## wurtzite GaN, Mn-P pair (Mn_{Ga}–P_{N}), charge 0, spin 2, about C3v symmetry, nucleus: N with 3 Ga at 1.92 to 1.94 Å and 1 Mn at 1.99 Å, 1.99 Å from the atom with the most spin, mean of 3 alike
DD-PBE0 on HSE06 geometries results
¹⁴N isotropic hyperfine coupling constant: 0.59 MHz
¹⁴N dipolar HFCC A_dip (A∥ = A_iso + 2A_dip): -0.38 MHz
C_Q(¹⁴N): -1.15 MHz
site spin magnetisation (Voronoi-cell integration): 0.054 electrons

## 2H-AlN, Na substituting for Al, charge +1, spin 3/2, about C3v symmetry, nucleus: N with 3 Al at 1.88 to 1.91 Å and 1 Na at 2.19 Å, with the most spin, mean of 3 alike
r²SCAN on HSE06 geometries results
remark: in a test radical the isotropic part was over 25% off the all-electron value
¹⁴N isotropic hyperfine coupling constant: 12.8 MHz
¹⁴N dipolar HFCC A_dip (A∥ = A_iso + 2A_dip): 10.9 MHz

## hexagonal BN, O-O pair (O_{N}–O_{N}), at the measured lattice, charge +1, spin 1/2, about Cs symmetry, nucleus: N with 3 B at 1.44 Å, 3.11 Å from the atom with the most spin
DD-PBE0 on HSE06 geometries results
¹⁴N isotropic hyperfine coupling constant: 9.44 MHz
¹⁴N dipolar HFCC A_dip (A∥ = A_iso + 2A_dip): 1.95 MHz
C_Q(¹⁴N): -0.17 MHz
site spin magnetisation (Voronoi-cell integration): 0.046 electrons

## β-Si3N4 (space group P6_3/m), Al-Al pair (Al_{Si}–Al_{Si}), charge -1, spin 1/2, about Cs symmetry, nucleus: N with 1 Si at 1.73 Å and 2 Al at 1.87 Å, with the most spin
DFT-HSE06 results
¹⁴N isotropic hyperfine coupling constant: 23.0 MHz
¹⁴N dipolar HFCC A_dip (A∥ = A_iso + 2A_dip): 36.5 MHz
C_Q(¹⁴N): 5.03 MHz
EFG asymmetry parameter η: 0.37
site spin magnetisation (Voronoi-cell integration): 0.760 electrons
local s-channel spin population (PAW-sphere projection): 0.018 electrons